(101) CaY4Pt5 surface [#123], 6.8-Å-thick slab by r2SCAN -> avg. NN distance rNN 2.786 angstrom, slab thickness between the outermost nuclei 5.466 angstrom, shortest interatomic contact 2.713 angstrom
TaNbP2 [Pc], (010) surface, 14.1 Å film by r2SCAN -> avg. NN distance rNN 2.486 angstrom, slab thickness between the outermost nuclei 13.20 angstrom, shortest interatomic contact 2.362 angstrom
Mg2BrI3 [#6], sheet, 3L by HSE06+D3 -> avg. NN distance rNN 2.806 angstrom, vertical height h between the lowest and highest atoms 17.43 angstrom, average interlayer spacing 7.016 angstrom
MgCd4Se5 [Cm], (010) surface, 6.4 Å film by HSE06 -> avg. NN distance rNN 2.581 angstrom, slab thickness between the outermost nuclei 4.646 angstrom, shortest interatomic contact 2.510 angstrom
(001) Ir2O2F3 surface [#15], 5.4-Å-thick slab by r2SCAN -> avg. NN distance rNN 1.870 angstrom, slab thickness between the outermost nuclei 6.084 angstrom, shortest interatomic contact 1.776 angstrom
(11-20) SrMgCu2Ga2 surface [#164], 4.3-Å-thick slab by r2SCAN -> avg. NN distance rNN 2.611 angstrom, slab thickness between the outermost nuclei 2.604 angstrom, shortest interatomic contact 2.412 angstrom
(11-20) InGa2AlP4 surface [#156], 5.9-Å-thick slab by HSE06 -> avg. NN distance rNN 2.356 angstrom, slab thickness between the outermost nuclei 4.591 angstrom, shortest interatomic contact 2.298 angstrom
(10-10) Sc2RuAl3 surface [#194], 4.6-Å-thick slab by r2SCAN -> avg. NN distance rNN 2.724 angstrom, slab thickness between the outermost nuclei 3.193 angstrom, shortest interatomic contact 2.605 angstrom
(001) Mg2SiO4 surface [#70], 10.8-Å-thick slab by HSE06 -> avg. NN distance rNN 1.735 angstrom, slab thickness between the outermost nuclei 9.577 angstrom, shortest interatomic contact 1.623 angstrom
(100) KAuBr3 surface [#12], 10.8-Å-thick slab by r2SCAN -> avg. NN distance rNN 2.621 angstrom, slab thickness between the outermost nuclei 10.59 angstrom, shortest interatomic contact 2.422 angstrom
Mg2BiN [R-3m], (11-20) surface, 4.9 Å film by r2SCAN -> avg. NN distance rNN 2.305 angstrom, slab thickness between the outermost nuclei 3.131 angstrom, shortest interatomic contact 1.986 angstrom
(100) FeIr8 surface [#139], 8.1-Å-thick slab by r2SCAN (remark: doubtful) -> avg. NN distance rNN 2.596 angstrom, slab thickness between the outermost nuclei 6.568 angstrom, shortest interatomic contact 2.566 angstrom